Simulation summary

Crystal	Space group	Case	Functional	Remark	DOS near EF (about ±0.4 eV) [states/eV per atom]
Ga4P3N	P-43m	-	PBEsol+D3(BJ)	doubtful	0.045
rock salt NTi	-	substitutional niobium on the titanium site, 1 in 16	DFT-PBE	-	0.418
CNb2Sn MAX phase	P63/mmc	substitutional phosphorus on the carbon site, 1 in 8	DFT-r2SCAN	-	0.481
TiNbAl6	P4/mmm	Zn substituting for Al (next to 8 Al and 4 Nb), 1 in 24	vdW-DF-C09	-	0.360